{"formula": "cobalt-doped tetragonal ZrO2 (space group P42/nmc) with Co on 3.12% of its cation sites and compensating vacancies on 1.56% of its O sites", "case": "fully relaxed, single Zr31CoO63 SQS", "xc": "HSE06 on r2SCAN+rVV10 geometries", "remark": "not checked against measurements", "calculated E_gap (counting any defect levels) [eV]": 4.55}
{"formula": "polar o-HfO2 co-doped with cation-site V (3.12%) and anion-site N (1.56%)", "case": "fully relaxed, single Hf31VO63N SQS", "xc": "HSE06", "remark": "not checked against measurements", "calculated E_gap (counting any defect levels) [eV]": 3.94}